First-principles data

Crystal & Case & Functional & Remark & Result \\
\hline
Si(OSiH3)(OH)2–CH3 + HF (aqueous Si–C cleavage, low-k organosilicate cluster model) & 3 additional explicit water molecules, 1 M etchant, associative pathway, not the lowest path found & LC-ωPBE-D3(BJ)/SMD//B3LYP-D4 & this method missed its lab check & Gibbs free energy barrier at 25 °C (largest rise from the reactants or any preceding minimum) 167.8 kJ/mol \\
the aqueous oxidation of the Ge-Si bond of Ge(GeH3)2(OH)-SiH3 (a cluster model of SiGe) by HO2⁻ & 3 further explicit waters, etchant at 1 mol/L, multistep oxidation & ωB97M-V/C-PCM//B3LYP-D4 & this method missed its lab check; a lower path may exist; ωB97M-V's barriers for Ge and SiGe are far above those from measured etch rates & Gibbs free energy barrier at 25 °C (largest rise from the reactants or any preceding minimum) 30.6 kJ/mol; log10 of the reaction rate per bond in 1/s from the Eyring equation at 25 °C with 1 M etchant 7.4 \\
Zr–O bond cleavage in Zr(OH)3-OZr(OH)3 (a cluster model of ZrO2) by H2O2 in aqueous solution with the reagent's O–O bond left intact & with 3 more explicit water molecules and 1 mol dm⁻³ etchant, entering group attaches to the metal first, not the most favourable route found & r2SCAN-D4/SMD//B3LYP-D4 & this method missed its lab check; the metal has fewer neighbors than in many solids, so may react far more easily than its film; the metal may hold too few waters; ωB97M-V's barriers on metals are below measured ones; forms with a further bridge, which can be much lower, were left out & Gibbs free energy barrier at 25 °C (largest rise from the reactants or any preceding minimum) 77.9 kJ/mol \\
In–O bond cleavage in In(OH)2(H2O)-OIn(OH)2(H2O) (a cluster model of In2O3) by aqueous NH2OH attacking through its O atom & with 3 more explicit water molecules and 1 mol dm⁻³ etchant, entering group attaches to the metal first, not the most favourable route found & r2SCAN-D4/SMD//B3LYP-D4 & this method missed its lab check; the metal has fewer neighbors than in many solids, so may react far more easily than its film; the metal may hold too few waters; ωB97M-V's barriers on metals are below measured ones; forms with a further bridge, which can be much lower, were left out & Gibbs free energy barrier at 25 °C (largest rise from the reactants or any preceding minimum) 48.1 kJ/mol \\
aqueous cleavage of the Si-O bond of Si(OSi(OH)3)2F-OSi(OH)3 (a cluster model of SiO2) by acid hydrolysis with H3O⁺ & 3 additional explicit water molecules, 1 M etchant, associative pathway, not the lowest path found & PBE0-D3(BJ)/SMD//B3LYP-D4 & this method missed its lab check; probably too high, as the hydronium must stay beside the bond & Gibbs free energy barrier at 25 °C (largest rise from the reactants or any preceding minimum) 93.5 kJ/mol \\
oxidative attack of aqueous H2O2, accompanied by the H3O⁺ ion, on the In–As bond of the In(OH)2(H2O)-AsH2 cluster representing InAs & 3 further explicit waters, etchant at 1 mol/L, its parts already together, an alternative to the lowest path found, multistep oxidation & LC-ωPBE-D3(BJ)/SMD//B3LYP-D4 & this method missed its lab check; the vibrations don't confirm a saddle; the metal has fewer neighbors than in many solids, so may react far more easily than its film; the metal may hold too few waters; ωB97M-V's barriers on metals are below measured ones & Gibbs free energy barrier at 25 °C (largest rise from the reactants or any preceding minimum) 142.0 kJ/mol \\
aqueous Ge–N bond cleavage by HF and H3O⁺ in the Ge(OH)3-NHGe(OH)3 cluster model of an oxidized germanium nitride surface & 3 additional explicit water molecules, 1 M preassociated etchant, associative pathway & ωB97M-V/C-PCM//B3LYP-D4 & this method missed its lab check & Gibbs free energy barrier at 25 °C (largest rise from the reactants or any preceding minimum) 26.4 kJ/mol; log₁₀(k_TST/s⁻¹) per bond (25 °C, [preassociated etchant] = 1 M) 8.2 \\
aqueous cleavage of the Si-O bond of SiF3-OAs(OH)2 (a cluster model of arsenic-doped oxide) by F⁻ & 3 additional explicit water molecules, 1 M etchant, associative mechanism & ωB97M-V/C-PCM//B3LYP-D4 & this method missed its lab check & Gibbs free energy barrier at 25 °C (largest rise from the reactants or any preceding minimum) 46.2 kJ/mol; log10 of the reaction rate per bond in 1/s from the Eyring equation at 25 °C with 1 M etchant 4.7 \\